La12 N1 Ru36 Si23 in No. 187 was studied in r²SCAN, where its density equals 8.33 g/cm^3, its energy above the convex hull of competing phases equals 135 meV per atom, its cohesive energy E_c equals 6.02 eV atom⁻¹ and its total DOS at the Fermi energy equals 0.34 per eV per atom. BiSc3Ge6Se12 in C2/m was studied in r2SCAN+rVV10, where its enthalpy of formation equals -0.80 eV atom⁻¹. Within DD-RSH-CAM with spin-orbit coupling, As3 Ga1 Ge1 Zn1 in No. 20 is found to have a calculated bandgap of 1.17 eV. Within r²SCAN, Ba3 In1 Ir1 O3 in No. 129 is found to have a density of 7.47 g/cm^3, an energy above the convex hull of competing phases of 149 meV per atom, a cohesive energy E_c of 4.98 eV atom⁻¹ and a total DOS at the Fermi energy of 0.28 per eV per atom. Within r²SCAN, the (001) surface of Co5 Pt4 in No. 63 is found to have a surface energy per unit area of 1.31 J/m2. double perovskite Sr₂CoNbO₆ in No. 225 was studied in r²SCAN, where its density equals 6.00 g/cm^3, its energy above the convex hull of competing phases equals -17 meV per atom and its cohesive energy E_c equals 5.92 eV atom⁻¹. Co1 Pt2 in No. 186 was studied in r²SCAN, where its average surface energy of the equilibrium crystal shape equals 1.48 J/m2, its dominant facet family's share of the equilibrium crystal shape (ECS) area equals 46 %, its flatness of the equilibrium crystal shape equals 1.81, its elongation of the Wulff shape equals 1, its particle sphericity from the Wulff construction equals 0.84 and its ΔE_f (5 nm particle) equals 0.082 eV atom⁻¹. Within HSE, Mg1 O2 V1 in No. 166 is found to have a net magnetization of 0.00 Bohr magnetons per atom. Fe4 P2 Y1 in No. 136 (double counting: fixed, kelvin: 300) was studied in r2SCAN+DMFT at 300 K with a fixed double counting, paramagnetic, where its paramagnetic DMFT band gap equals 0.0 eV. K₈HC₁₃O(OH)₇ in No. 2 was studied in r2SCAN+rVV10, where its average volume per atom equals 12.4 Å³ per atom. Within r²SCAN, Cs3 O16 Ti8 in No. 12 is found to have a B_0 of 83 GPa. The (001) surface of Bi3 F1 I1 Li1 O3 S1 in No. 11 was studied in r2SCAN+rVV10, where its surface energy per unit area equals 0.11 J/m2.